First-principles data

| Formula | Space group | Theory | Remark | Result |
|---|---|---|---|---|
| Al$_2$ZnBa$_2$ | Immm | r²SCAN | elastically unstable | elastic constant (C44) 13.6 GPa; elastic constant (C55) -0.6 GPa; elastic constant (C66) 27.0 GPa |
| C$_{16}$H$_{14}$Cl$_2$N$_2$O$_2$ | P$\bar{1}$ | r2SCAN+rVV10 | - | elastic constant (C11) 17.7 GPa; elastic constant (C12) 11.3 GPa; elastic constant (C13) 6.0 GPa; elastic constant (C22) 23.3 GPa; elastic constant (C23) 8.9 GPa; elastic constant (C33) 52.4 GPa |
| Ti8GeSb2 | C2/m | r²SCAN | - | elastic constant (C46) 12.8 GPa |
| GaIn$_8$Mg$_6$ | R$\bar{3}$ | r²SCAN | - | elastic constant (C15) 2.4 GPa |
| BiAgSr$_2$S$_4$ | P2/m | r2SCAN+rVV10 | - | elastic constant (C46) 7.0 GPa |
| Fe5Co4 | I4/mmm | r²SCAN | - | elastic constant (C11) 293 GPa; elastic constant (C12) 157 GPa; elastic constant (C13) 148 GPa; elastic constant (C33) 301 GPa; elastic constant (C44) 145 GPa; elastic constant (C66) 149 GPa |
| Rh$_2$Cu$_2$Ca$_5$O$_{12}$ | P1 | r²SCAN | - | elastic constant (C11) 166 GPa; elastic constant (C12) 75.8 GPa; elastic constant (C13) 79.0 GPa; elastic constant (C22) 175 GPa; elastic constant (C23) 59.4 GPa; elastic constant (C33) 128 GPa |
| K$_2$ThAs$_2$O$_8$ | P2$_1$/c | r²SCAN | - | elastic constant (C44) 23.2 GPa; elastic constant (C55) 23.4 GPa; elastic constant (C66) 41.8 GPa; elastic constant (C15) 8.0 GPa; elastic constant (C25) 3.0 GPa; elastic constant (C35) 0.1 GPa |